* Ga$_2$AlP$_3$ (P3m1, trigonal), (11$\bar{2}$0) surface, film 7.7 angstroms in thickness: GGA-PBEsol avg. NN distance r$_{NN}$ 2.332 Å, slab thickness between the outermost nuclei 6.237 Å, shortest interatomic contact 2.318 Å
* 1T-LiTiS$_2$, (10$\bar{1}$0) surface, film 8.8 angstroms in thickness: GGA-PBEsol avg. NN distance r$_{NN}$ 2.398 Å, slab thickness between the outermost nuclei 7.833 Å, shortest interatomic contact 2.279 Å